According to DFT-PBEsol, Co3TaS4 [P-43m] (remark: not the ground state; doubtful: the run may have ended in a false, metastable or unconverged electronic or spin state) has an elastic stiffness c44 of 13.76 GPa and a largest on-site spin moment of 1.663 Bohr magnetons.

At the Stillinger-Weber (force field) level, Zn2HgCd5Te8 [P3m1] shows an elastic stiffness c44 of 16.43 GPa, a Hill-averaged Poisson ratio of 0.314, a longitudinal wave velocity of the polycrystalline aggregate of 3.415 km/s, a polycrystalline shear wave velocity of 1.777 km/s and a Debye temperature from elastic constants of 185.7 K.

According to DFT-PBEsol, In3As2Sb [I-4m2] has an elastic stiffness c44 of 30.74 GPa, a Hill-averaged Poisson ratio of 0.298, a hardness (Vickers, empirical estimate) of 3.579 GPa, a longitudinal wave velocity of the polycrystalline aggregate of 3.827 km/s, a polycrystalline shear wave velocity of 2.052 km/s and a Debye temperature from elastic constants of 218.9 K.

According to Hartree-Fock, ScAsO4 [I41/a] has an elastic stiffness c44 of 69.48 GPa, a maximum zone-centre phonon frequency ω_max of the modelled cell of 944.5 cm^-1, a Hill-averaged Poisson ratio of 0.287, a longitudinal wave velocity of the polycrystalline aggregate of 7.846 km/s, a polycrystalline shear wave velocity of 4.291 km/s and a Debye temperature from elastic constants of 651.8 K.

According to MACE-MPA-0 (machine-learned potential), Pd2TiLa [P4/mmm] has an elastic stiffness c44 of 32.14 GPa, a Hill-averaged Poisson ratio of 0.342, a longitudinal wave velocity of the polycrystalline aggregate of 3.910 km/s, a polycrystalline shear wave velocity of 1.917 km/s and a Debye temperature from elastic constants of 237.3 K.

At the PET-MAD-S 1.6 (machine-learned potential) level, Y2CS [P63/mmc] shows an elastic stiffness c44 of 70.55 GPa, a Hill-averaged Poisson ratio of 0.205, a longitudinal wave velocity of the polycrystalline aggregate of 6.440 km/s, a polycrystalline shear wave velocity of 3.924 km/s and a Debye temperature from elastic constants of 481.0 K.

At the PET-OMat-S (machine-learned potential) level, Ga5AgS4Se4 [P-42m] shows an elastic stiffness c44 of 15.65 GPa, a maximum zone-centre phonon frequency ω_max of the modelled cell of 337.0 cm^-1, a Hill-averaged Poisson ratio of 0.280, a longitudinal wave velocity of the polycrystalline aggregate of 3.403 km/s, a polycrystalline shear wave velocity of 1.881 km/s and a Debye temperature from elastic constants of 215.2 K.

At the PET-OMat-S (machine-learned potential) level, CuBeGe2As4 [I-42m] shows an elastic stiffness c44 of 40.80 GPa, a Hill-averaged Poisson ratio of 0.313, a longitudinal wave velocity of the polycrystalline aggregate of 4.512 km/s, a polycrystalline shear wave velocity of 2.354 km/s and a Debye temperature from elastic constants of 283.7 K.

According to PET-OMAD-S (machine-learned potential), SnAg2Mg [P4/mmm] has an elastic stiffness c44 of 22.28 GPa, a Hill-averaged Poisson ratio of 0.354, a longitudinal wave velocity of the polycrystalline aggregate of 3.602 km/s, a polycrystalline shear wave velocity of 1.713 km/s and a Debye temperature from elastic constants of 215.4 K.

At the DFT-PBEsol level, Tl3AgAs2Se2 [P-4m2] shows an elastic stiffness c44 of 20.97 GPa, a Hill-averaged Poisson ratio of 0.356, a longitudinal wave velocity of the polycrystalline aggregate of 3.047 km/s, a polycrystalline shear wave velocity of 1.440 km/s and a Debye temperature from elastic constants of 156.4 K.

According to PET-OMAD-S (machine-learned potential), PtRh [P4/nmm] has an elastic stiffness c44 of 121.9 GPa, a Hill-averaged Poisson ratio of 0.320, a longitudinal wave velocity of the polycrystalline aggregate of 5.006 km/s, a polycrystalline shear wave velocity of 2.575 km/s and a Debye temperature from elastic constants of 354.2 K.

According to PET-OMAD-S (machine-learned potential), Ga2AlP2Bi [I-4m2] has an elastic stiffness c44 of 40.32 GPa, a Hill-averaged Poisson ratio of 0.298, a longitudinal wave velocity of the polycrystalline aggregate of 4.461 km/s, a polycrystalline shear wave velocity of 2.392 km/s and a Debye temperature from elastic constants of 277.5 K.